compound; case; functional; remark; segregation energy from its most stable site in bulk Ir (negative if bound) (most stable site) [eV]
Co at the Σ11 (113)[11̄0] symmetric tilt grain boundary in fcc Ir; GB solute coverage = 1.17 atoms nm⁻²; RPBE; the same calculation in r2SCAN missed its lab check; -0.11